r²SCAN+rVV10 with HSE06 band edges predicts that substitutional As on the Se site in InAgP2Se6 (P-31c, no. 163) has a no. of unpaired e⁻ (charge 0) of 1 and a no. of unpaired e⁻ (charge -1) of 0.00.